Calculated properties

1. Mg3(PO4)2·8H2O (C2/c, No. 15): r2SCAN+rVV10 E_exf 37.0 meV/Å^2, exfoliation energy E_exf 45 meV atom⁻¹, exfoliation energy of the unrelaxed monolayer 58.5 meV/Å^2, exfoliation energy from a more stable stacking 37.8 meV/Å^2